1. Sc2SnN(10-10) [P63/mmc, hexagonal], 14.1 Å film: optB88-vdW calculated E_g 0.00 eV
2. MnV5B8 [C2]: HSE (remark: doubtful) alloy formation enthalpy from the Immm parent compounds Mn3B4 and V3B4 2.039 meV per atom
3. ordered ZnS0.6Se0.4 [C2, monoclinic]: evGW0@PBEsol calculated E_g 3.11 eV
4. AsP5Te6 [Cm, monoclinic]: rVV10 atomic volume 26.1 Å³ per atom